DFT results

RPBE ΔSCF on r²SCAN+rVV10 geometries predicts that a Cl atom (bonded to Ta; Cl-Ta 2.27 Å) of intact adsorbed TaCl5 on bare NiSi(010), in the setting Pnma, whose b is the shortest axis (coverage 0.89 per nm²) (remark: not checked against measurements; the thin slab distorts; the surface is metastable, as it has a lower form; at best metastable, as a reacted form is lower) has a ΔEB(Cl 2p3/2) + Φ(adsorbate-free surface), relative to the average over 5 Cl bonded to Ta in gaseous TaCl5 of -2.38 eV.
PBEsol ΔSCF on r²SCAN+rVV10 geometries predicts that a Cl atom (bonded to Ta; Cl-Ta 2.26 Å) of intact adsorbed TaCl5 on H:Si0.5Ge0.5(100)-(2×1) with both atoms of every dimer singly H-terminated (surface concentration Γ = 0.82 nm⁻²) (remark: not checked against measurements; one random arrangement of the alloy) has a Cl 2p3/2 BE shift from the 5-atom average of Cl bonded to Ta in gas-phase TaCl5 of -1.65 eV.
RPBE ΔSCF on r²SCAN+rVV10 geometries gives a Cl atom (bonded to Si and Co of the surface; one of 2 alike) of reacted SnCl4 (split into Cl2Sn (on Co and Si) and 2 × Cl (on Co and Si)) on bare CoSi2(111), ending in a Si-Co-Si trilayer (coverage 0.91 per nm²) (remark: not checked against measurements; other products may be lower) a BE(Cl 2p3/2) + Φ(adsorbate-free surface) − BE(Cl 2p3/2, Cl bonded to Sn in SnCl4 gas) of -2.22 eV.
PBEsol ΔSCF on r²SCAN+rVV10 geometries predicts that a Cl atom (bonded to Al, and to Ge of the surface) of intact adsorbed AlMe2Cl on clean Ge(100)-p(2×2) surface with asymmetric dimers (surface concentration Γ = 0.78 nm⁻²) (remark: not checked against measurements; at best metastable, as a reacted form is lower) has a Cl 2p3/2 core-electron binding-energy shift relative to molecular dimethylaluminium chloride in the gas phase, Cl bound to Al of -1.59 eV.